Calculated properties

When Hf(OiPr)4 adsorbed on amorphous SiO2 with 4.1 F per nm² (coverage 0.69 per nm², intact) is calculated with r²SCAN+rVV10 (remark: not checked against measurements; one small patch, and a learned potential made the glass; counts from the monomer, though the vapour can be largely dimers; the surface is metastable, as it has a lower form), the E_slab+ads − E_slab − E_ads,free is -1.40 eV.

When SiCl4 adsorbed on AlN(0001), with three F for every four top Al atoms (coverage 1.00 per nm², intact) is calculated with r²SCAN+rVV10 (remark: not checked against measurements; the slab has an unscreened polarization field; at best metastable, as a reacted form is lower in r2SCAN+rVV10; a bond of the surface opens), the E_slab+ads − E_slab − E_ads,free is -1.48 eV.

We ran RPBE//rev-vdW-DF2 on Zn(C2H5)2 adsorbed on Mo(110) precovered with 10.7 F per nm² (1.12 nm² cell) (remark: the same calculation in rev-vdW-DF2 missed its lab check on clean surfaces; the layer rearranges into a higher form than its reference, and a lower one may exist; an adsorbed state may be short-lived; the layer has a lower arrangement that the search missed) and found that its chemisorption or physisorption energy (negative if bound) is -0.04 eV.

We ran RPBE-D3//r²SCAN+rVV10 on AlMe2(OiPr) adsorbed on bare bixbyite Y2O3(111) (coverage 0.52 per nm², intact) (remark: not checked against measurements; counts from the monomer, though the vapour can be largely dimers) and found that its E_slab+ads − E_slab − E_ads,free is -3.27 eV.

When CH3Cl on the mixed aluminum/rhodium-terminated RhAl (110) surface is calculated with r²SCAN+rVV10//rev-vdW-DF2 (remark: the same calculation in rev-vdW-DF2 missed its lab check), the chemisorption or physisorption energy (negative if bound) is -0.60 eV and the formation energy relative to CH4(g), HCl(g) and H2(g) is 0.34 eV.

When atomic H adsorbed on bare rutile TiO2(110) (coverage 0.87 per nm²) is calculated with HSE06-D3//r²SCAN+rVV10 (remark: not checked against measurements; a self-trapped state could be lower; the gap nearly closes, so it's sensitive to the cell and method; depends on the slab's thickness), the E_slab+ads − E_slab − E_ads,free is -2.39 eV and the E(adsorbate/surface) − E(surface) − ½E(H2) is -0.13 eV.

We ran RPA+rSE@PBEsol//r²SCAN+rVV10 on aniline adsorbed on hydroxylated monoclinic HfO2(001), with 7.6 bridging OH per nm² (coverage 0.95 per nm², intact) (remark: not checked against measurements) and found that its E_slab+ads − E_slab − E_ads,free is -1.31 eV.

When HfCl4 adsorbed on hydroxylated α-Al2O3(0001), with 5.1 terminal OH and 5.1 bridging OH per nm² (coverage 0.73 per nm², intact) is calculated with HSE06-D3//r²SCAN+rVV10 (remark: not checked against measurements; a bond of the surface opens), the E_slab+ads − E_slab − E_ads,free is -2.16 eV.

We ran r²SCAN+rVV10 on HfCp(NMe2)3 adsorbed on bare Ti(0001) (coverage 0.84 per nm², intact) (remark: this method missed its lab check; the slab's magnetism is unchecked; the slab's magnetism is probably much exaggerated; at best metastable, as a reacted form is lower in r2SCAN+rVV10) and found that its E_slab+ads − E_slab − E_ads,free is -3.12 eV.

When HBr adsorbed on CH3-terminated Si(111), with one CH3 on each top Si atom (coverage 0.87 per nm², intact) is calculated with r²SCAN+rVV10 (remark: not checked against measurements), the E_slab+ads − E_slab − E_ads,free is -0.15 eV.

When Hf(NMe2)4 adsorbed on hydroxylated wurtzite ZnO(10-10), with 3.0 terminal OH, 3.0 bridging OH and 3.0 H2O per nm² (coverage 0.75 per nm², intact) is calculated with rev-vdW-DF2//r²SCAN+rVV10 (remark: not checked against measurements; at best metastable, as a reacted form is lower in r2SCAN+rVV10), the E_slab+ads − E_slab − E_ads,free is -1.19 eV.

When cyclo[C(CH3)CH2CH2CH2CH] adsorbed on Ir(211) is calculated with rev-vdW-DF2 (remark: this method missed its lab check), the chemisorption or physisorption energy (negative if bound) is -2.24 eV and the E_f (vs. CH4(g), H2(g)) is 3.01 eV.

When AlCl3 adsorbed on bare C54-TiSi2(001) (coverage 0.64 per nm², intact) is calculated with optB88-vdW (remark: not checked against measurements; the thin slab distorts; counts from the monomer, though the vapour can be largely dimers; the surface is metastable, as it has a lower form; at best metastable, as a reacted form is lower in r2SCAN+rVV10; a bond of the surface opens), the E_slab+ads − E_slab − E_ads,free is -2.94 eV.

We ran r²SCAN+rVV10 on W(CO)6 on the 0.25 ML hcp-O (2×2) precovered Ru(0001) surface (coverage 0.99 per nm², intact) (remark: not checked against measurements; at best metastable, as a reacted form is lower in r2SCAN+rVV10) and found that its E_slab+ads − E_slab − E_ads,free is -3.01 eV.

We ran optB88-vdW//rev-vdW-DF2 on MoI4 adsorbed on Si-terminated Mo5Si3(110) (remark: the same calculation in rev-vdW-DF2 missed its lab check; some starts fell apart, so it may be short-lived) and found that its chemisorption or physisorption energy (negative if bound) is -3.60 eV and its formation energy (reference species: Mo(s), HI(g), H2(g)) is -4.87 eV.

When atomic H adsorbed on fluorinated rutile SnO2(110), with 4.7 terminal F and 4.7 bridging F per nm² (coverage 0.78 per nm²) is calculated with r²SCAN+rVV10 (remark: not checked against measurements; a self-trapped state could be lower; the gap nearly closes, so it's sensitive to the cell and method; depends on the slab's thickness), the E_slab+ads − E_slab − E_ads,free is -2.91 eV and the E(adsorbate/surface) − E(surface) − ½E(H2) is -0.58 eV.

We ran ωB97M-V//r²SCAN+rVV10 on EtOH adsorbed on bare β-Ga2O3(010) (coverage 0.73 per nm², intact) (remark: the surface is metastable, as it has a lower form) and found that its E_slab+ads − E_slab − E_ads,free is -1.96 eV.

We ran HSE06-D3//r²SCAN+rVV10 on SiMe3(NHSiMe3) adsorbed on hydroxylated monoclinic ZrO2(-111), with 4.5 bridging OH per nm² (coverage 0.75 per nm², intact) (remark: not checked against measurements; a bond of the surface opens) and found that its E_slab+ads − E_slab − E_ads,free is -1.42 eV.

When C2H4(ads) on TiN(111) with oxygen termination (1 ML, next nitrogen sites) and an H:O ratio of 1:3 in the terminating layer, H being bound to O (coverage 1.08 per nm², intact) is calculated with vdW-DF2 (remark: not checked against measurements; an idealized termination), the E_slab+ads − E_slab − E_ads,free is -0.34 eV.

When RuO4 on the bare RuAl(110) surface (coverage 1.00 per nm², intact) is calculated with r²SCAN+rVV10 (remark: this method missed its lab check; partly dissociated, with a bond stretched by over 18%; at best metastable, as a reacted form is lower in r2SCAN+rVV10), the E_slab+ads − E_slab − E_ads,free is -6.37 eV.

We ran RPA@PBEsol//r²SCAN+rVV10 on atomic O adsorbed on θ-TaN(0001), with a full layer of NH in the places of the next N (coverage 1.12 per nm²) (remark: not checked against measurements; an idealized termination; a bond of the surface opens) and found that its E_slab+ads − E_slab − E_ads,free is -4.34 eV.

When CF adsorbed on bare NiSi(010), in the setting Pnma, whose b is the shortest axis (coverage 0.89 per nm², intact) is calculated with rev-vdW-DF2 (remark: not checked against measurements; the thin slab distorts; the surface is metastable, as it has a lower form; a bond of the surface opens), the E_slab+ads − E_slab − E_ads,free is -4.45 eV.

We ran rev-vdW-DF2//r²SCAN+rVV10 on (benzene)(1,3-cyclohexadiene)ruthenium adsorbed on Si0.5Ge0.5(100)-(2×1), with one H on each dimer atom (coverage 0.82 per nm², intact) (remark: not checked against measurements; one random arrangement of the alloy; at best metastable, as a reacted form is lower in r2SCAN+rVV10) and found that its E_slab+ads − E_slab − E_ads,free is -0.55 eV.

We ran HSE06-D3//r²SCAN+rVV10 on benzaldehyde adsorbed on amorphous Si3N4 with 4.3 NH2 and 4.3 NH per nm² (coverage 0.86 per nm², intact) (remark: not checked against measurements; one small patch, and a learned potential made the glass; the surface is metastable, as it has a lower form; at best metastable, as a reacted form is lower in r2SCAN+rVV10) and found that its E_slab+ads − E_slab − E_ads,free is -0.87 eV.